Calculated properties

compound & space group & case & method & result \\
\hline
LaAgSnSe3 & P21/m & - & r2SCAN+rVV10 & ratio of bulk modulus to shear modulus 1.90; longitudinal elastic wave velocity (v$_{l}$) 3.37 km/s; transverse sound velocity 1.87 km/s; average acoustic velocity 2.09 km/s; θ$_{Debye}$ 208 K; minimum lattice thermal conductivity 0.44 W m-1 K-1 \\
Lu2CBr2 & R-3m & - & r2SCAN+rVV10 & E$_{f}$ -1.55 eV per atom \\
BiSnAu$_{2}$ & #160 & - & r2SCAN+rVV10 & electric field gradient V$_{zz}$ at Sn 3.85 ×10²¹ V/m²; EFG asymmetry (Sn) 0.00; electric field gradient V$_{zz}$ at Bi 1.33 ×10²¹ V/m²; EFG asymmetry (Bi) 0.00; magnitude of e²qQ/h at the Bi site 13.5 MHz; maximum bismuth nuclear quadrupole resonance (NQR) frequency 2.26 MHz \\
ScFrPo$_{2}$ & #194 & - & HSE06 & calculated min. direct gap 1.44 eV; calculated band gap including spin-orbit coupling 0.46 eV; calculated min. direct gap (incl. SOC) 0.55 eV \\
Ag$_{2}$BeGeS$_{4}$ & I-4, #82 & - & r2SCAN & ⟨V$_{Bader}$⟩(Ag) 20.9 Å^3; ⟨V$_{Bader}$⟩(Be) 2.0 Å^3; ⟨V$_{Bader}$⟩(Ge) 12.8 Å^3; ⟨V$_{Bader}$⟩(S) 25.3 Å^3 \\
BiNb & #51 & - & r2SCAN+rVV10 & colour parameter L* 79; a* value -2; yellowness (b*) 3; C* value in CIELAB color space 4 \\
SnIrZr & #190 & Mössbauer signal from 193Ir nuclei & r2SCAN & average isomer shift relative to Ir metal 0.47 mm/s \\
CuAlCr4Te8 & F-43m & - & r2SCAN+rVV10 shifted to the HSE06 gap & long-wavelength refractive index 3.60; ε$_{∞}$ 13.0; refractive index n (λ = 589 nm) 3.86; threshold energy for direct absorption of 1 per micrometer 1.11 eV; calculated blueshift of the absorption onset from the bandgap 0.39 eV; threshold energy for direct absorption of 10 per micrometer 1.57 eV \\